Calculated properties

Fr₄ZnBi₂ (C222₁, #20) by r2SCAN+rVV10 -> unsigned quadrupole coupling constant (QCC) of Bi 270 MHz, highest-frequency Bi NQR line 44.3 MHz
Nb₂Pd₉Al (P4/mmm, #123) by DFT-r2SCAN -> unsigned quadrupole coupling constant (QCC) of Al 0.179 MHz, highest-frequency Al NQR line 0.054 MHz
K2TiO2S (C2/c) by DFT-r2SCAN -> unsigned quadrupole coupling constant (QCC) of Ti 38.2 MHz, highest-frequency Ti NQR line 8.04 MHz, electric field gradient (EFG) V_zz at oxygen nuclei 1.13 ×10²¹ V/m², O quadrupolar asymmetry parameter η_Q 0.35, unsigned quadrupole coupling constant (QCC) of O 0.702 MHz, highest-frequency O NQR line 0.206 MHz
PdAu₆Al (Amm2, #38) by DFT-r2SCAN -> unsigned quadrupole coupling constant (QCC) of Al 2.23 MHz, highest-frequency Al NQR line 0.596 MHz
MgMnF₆ (R3̄, #148) by r2SCAN+U -> unsigned quadrupole coupling constant (QCC) of Mn 1.38 MHz, highest-frequency Mn NQR line 0.414 MHz, electric field gradient (EFG) V_zz at fluorine nuclei 15.0 ×10²¹ V/m², F quadrupolar asymmetry parameter η_Q 0.13
BaLa₄Cr₄TiO₁₅ (Cmmm, #65) by r2SCAN+U -> unsigned quadrupole coupling constant (QCC) of Ti 8.93 MHz, highest-frequency Ti NQR line 1.82 MHz
CaAu₂Sb (Pmmm, #47) by DFT-r2SCAN -> unsigned quadrupole coupling constant (QCC) of Sb 223 MHz, highest-frequency Sb NQR line 62.8 MHz
AgCrHfS₄ (P2/m, #10) by DFT-r2SCAN -> unsigned quadrupole coupling constant (QCC) of Hf 263 MHz, highest-frequency Hf NQR line 54.7 MHz
tetragonal LaBiOS₂ by r2SCAN+rVV10 -> unsigned quadrupole coupling constant (QCC) of Bi 622 MHz, highest-frequency Bi NQR line 104 MHz, electric field gradient (EFG) V_zz at oxygen nuclei 0.96 ×10²¹ V/m², O quadrupolar asymmetry parameter η_Q 0.00, unsigned quadrupole coupling constant (QCC) of O 0.593 MHz, highest-frequency O NQR line 0.178 MHz
Ba₆BiSb₂At₃ (C2/m, #12) by r2SCAN+rVV10 -> unsigned quadrupole coupling constant (QCC) of Sb 62.6 MHz, highest-frequency Sb NQR line 18.8 MHz
CuZn(SeO₃)₂ (P2₁/c, #14) by r2SCAN+U -> unsigned quadrupole coupling constant (QCC) of Zn 30.9 MHz, highest-frequency Zn NQR line 8.81 MHz, electric field gradient (EFG) V_zz at selenium nuclei -37.2 ×10²¹ V/m², Se quadrupolar asymmetry parameter η_Q 0.08
La₄Ge₃ (I4̄3d, #220) by DFT-r2SCAN -> unsigned quadrupole coupling constant (QCC) of Ge 21.3 MHz, highest-frequency Ge NQR line 3.55 MHz